First-principles data

Formula & Symmetry & Functional & Remark & ΔE$_{mix}$ vs. R3 CsRb$_2$BiF$_6$ and R3 CsK$_2$BiF$_6$ [meV per atom] \\
\hline
CsKRbBiF$_6$ & R3, No. 146 & rMS-RPBEl & doubtful: the cell and its end members may not have kept one structure & -4.437 \\